Computed values

ordered In₀.₇₅Ga₀.₂₅Te (#63)
functional: DFT (LDA)
cell volume per atom: 29.3 Å^3/atom

Ba₆ZrSe₈ (#225)
functional: optB88-vdW
cell volume per atom: 37.6 Å^3/atom

ordered LiIn₀.₅Ga₀.₅S₂ (#82)
functional: MACE-MPA-0 (machine-learned potential)
cell volume per atom: 22.0 Å^3/atom

BaSrPdGa (#160), external pressure of 2 GPa
functional: DFT-HSE06
cell volume per atom: 33.8 Å^3/atom

NaZnSeH (#166), (11-20) plane strained biaxially by +0.75%
functional: rev-vdW-DF2
cell volume per atom: 19.0 Å^3/atom

Bi2O2Te (I4/mmm)
functional: DFT-r2SCAN
cell volume per atom: 20.3 Å^3/atom

Ge₂Si (#44), uniaxial [001] strain of -3%
functional: PET-OMat-S (machine-learned potential)
cell volume per atom: 22.2 Å^3/atom

zirconium monogermanide (#63), (001) plane strained biaxially by +3%
functional: OFR2
cell volume per atom: 19.1 Å^3/atom

In2Ga2Sb3As (P3m1), -3% biaxial strain in the (0001) plane
functional: DFT (LDA)
cell volume per atom: 28.0 Å^3/atom

HfPtSn₂S₈ (#12)
functional: MACE-MPA-0 (machine-learned potential)
cell volume per atom: 23.1 Å^3/atom

CdSiN2 (I-42d), -1.5% biaxial strain in the (001) plane
functional: DFT-PBEsol
cell volume per atom: 11.6 Å^3/atom

SrCuO₂ (#63)
functional: DFT-HSE06
cell volume per atom: 13.9 Å^3/atom

MgIn₂SeS₃ (#1)
functional: DFT-r2SCAN
cell volume per atom: 26.4 Å^3/atom

Cu₂HfS₃ (#12)
functional: DFT-HSE06
cell volume per atom: 19.2 Å^3/atom

Na₃Ba₂CaP₂Bi (#38)
functional: PET-MAD-S 1.6 (machine-learned potential)
cell volume per atom: 28.7 Å^3/atom

Rb₂AsCl₅ (#107)
functional: DFT-PBEsol
cell volume per atom: 30.6 Å^3/atom

B₃N₂As (#119), uniaxial [001] strain of -3.6%
functional: PET-OMAD-S (machine-learned potential)
cell volume per atom: 8.0 Å^3/atom

ordered Cd₀.₆Hg₀.₄S (#160), uniaxial [0001] strain of -1%
functional: DFT-HSE06
cell volume per atom: 25.6 Å^3/atom

HfCu₄Al (#216)
functional: HISS+SOC
cell volume per atom: 13.9 Å^3/atom

I₈BrCl₃ (#1)
functional: rVV10
cell volume per atom: 37.8 Å^3/atom

MgLaCuP₂ (#156), (11-20) plane strained biaxially by -1.6%
functional: DFT-HSE06
cell volume per atom: 20.2 Å^3/atom

Sc₃ZrN₄ (#65)
functional: DFT-PBEsol
cell volume per atom: 11.3 Å^3/atom

V₄Mo (#166), external pressure of 12 GPa
functional: DFT-r2SCAN
cell volume per atom: 13.0 Å^3/atom

GaTiO (P4/nmm)
functional: DFT-PBEsol
cell volume per atom: 13.6 Å^3/atom